With HSE06, we obtain for ZnCdSeTe (P3m1) (ε$_{biax}$ = -4.5% in the (0001) plane) a lowest optical phonon at the zone centre (negative if imaginary) of 23.34 cm⁻¹. With HSE06, we obtain for Ti4Fe (I4/m) (at 6 GPa) a lowest optical phonon at the zone centre (negative if imaginary) of 48.86 cm⁻¹. With r2SCAN, we obtain for Al$_{2}$GaAs$_{2}$Sb (I$\bar{4}$m2) (pressurized to 3 GPa) (remark: doubtful: the result may have an error that comes from the set-up or the analysis) a lowest optical phonon at the zone centre (negative if imaginary) of 71.32 cm⁻¹. With rVV10, we obtain for C$_{4}$N$_{6}$ (Cmce) a lowest optical phonon at the zone centre (negative if imaginary) of 60.71 cm⁻¹. Calculations on InAl5As4P2 (P3m1) with r2SCAN yield a lowest optical phonon at the zone centre (negative if imaginary) of 43.37 cm⁻¹, a mean lattice thermal conductivity at 300 K of 38.22 W/(m K), a lattice thermal conductivity across the c axis at 300 K of 46.57 W/(m K) and a mean lattice thermal conductivity at 300 K with a single isotope of each element of 38.26 W/(m K). With PBEsol, we obtain for AgLuO (P4/nmm) a lowest optical phonon at the zone centre (negative if imaginary) of 41.10 cm⁻¹. With PBEsol, we obtain for GaAl$_{2}$B$_{2}$P$_{5}$ (Cm) (+4.5% [010] uniaxial strain) a lowest optical phonon at the zone centre (negative if imaginary) of 102.6 cm⁻¹. Calculations on Sn$_{2}$CdBeSbAs$_{3}$ (Cm) (ε$_{biax}$ = -3.6% in the (001) plane) with SG4 yield a lowest optical phonon at the zone centre (negative if imaginary) of 40.69 cm⁻¹. With LDA, we obtain for MoZn2Al (P4/mmm) (+3% shear strain between [100] and [001]) a lowest optical phonon at the zone centre (negative if imaginary) of 166.4 cm⁻¹. Calculations on ZrS$_{3}$ (P2$_{1}$/m) ([010] axis strained by +3%, remaining dimensions unchanged) with rVV10 yield a lowest optical phonon at the zone centre (negative if imaginary) of 73.02 cm⁻¹. With PBEsol, we obtain for W$_{4}$C$_{3}$ (R3m) a lowest optical phonon at the zone centre (negative if imaginary) of 63.57 cm⁻¹. With PET-OMAD-S (machine-learned potential), we obtain for KMg$_{4}$SbBi$_{2}$ (P4/mmm) (+1.6% [001] uniaxial strain) a lowest optical phonon at the zone centre (negative if imaginary) of 42.61 cm⁻¹. Calculations on Ge5Si2C (P3m1) with LDA yield a lowest optical phonon at the zone centre (negative if imaginary) of 62.16 cm⁻¹. Calculations on Hg$_{2}$Zr$_{3}$Hf (P4mm) (in the HfZr$_{3}$Pt$_{2}$ lattice) with r2SCAN yield a lowest optical phonon at the zone centre (negative if imaginary) of 77.76 cm⁻¹. Calculations on GaAgCl$_{3}$Br (P1) ([100] axis strained by +2%, remaining dimensions unchanged) with PBEsol yield a lowest optical phonon at the zone centre (negative if imaginary) of 25.58 cm⁻¹. Calculations on HgCd$_{2}$Mg$_{2}$Te$_{5}$ (Imm2) (+1.6% (100) biaxial strain, out-of-plane dimension fixed) with r2SCAN yield a lowest optical phonon at the zone centre (negative if imaginary) of 24.23 cm⁻¹, a mean electronic relative permittivity of 7.022 and a long-wavelength refractive index (mean over directions) of 2.650. With rVV10, we obtain for LaH$_{2}$I (P$\bar{3}$m1) (shear strain of +1.8% between the [11$\bar{2}$0] and [0001] directions) a lowest optical phonon at the zone centre (negative if imaginary) of 36.09 cm⁻¹. With PBEsol, we obtain for K2NiF4-type ZrBa$_{2}$O$_{4}$ a lowest optical phonon at the zone centre (negative if imaginary) of 78.03 cm⁻¹, a mean electronic relative permittivity of 4.563, a long-wavelength refractive index (mean over directions) of 2.136 and a birefringence (extraordinary less ordinary index) of 0.037. Calculations on Ga$_{2}$CuNi (I$\bar{4}$m2) with HSE06 yield a lowest optical phonon at the zone centre (negative if imaginary) of 124.0 cm⁻¹. Calculations on K$_{3}$CsH$_{4}$ (I4/mmm) (ε$_{biax}$ = +2.4% in the (001) plane) with PBEsol yield a lowest optical phonon at the zone centre (negative if imaginary) of 57.91 cm⁻¹, a mean electronic relative permittivity of 2.945, a long-wavelength refractive index (mean over directions) of 1.716 and a birefringence (extraordinary less ordinary index) of -0.008. With PET-MAD-S 1.6 (machine-learned potential), we obtain for AlGaCuHf (Pmmm) a lowest optical phonon at the zone centre (negative if imaginary) of 95.72 cm⁻¹. With PET-OMat-S (machine-learned potential), we obtain for MoTi$_{2}$ZrGe$_{2}$ (P4mm) a lowest optical phonon at the zone centre (negative if imaginary) of 92.74 cm⁻¹. With r²SCAN+D3(BJ), we obtain for ClF (P21/c) (at 6 GPa) a lowest optical phonon at the zone centre (negative if imaginary) of 95.04 cm⁻¹. With r²SCAN+rVV10, we obtain for 2H-MoTe2 (P63/mmc) (+3.6% shear strain between [11-20] and [0001]) a lowest optical phonon at the zone centre (negative if imaginary) of 20.54 cm⁻¹.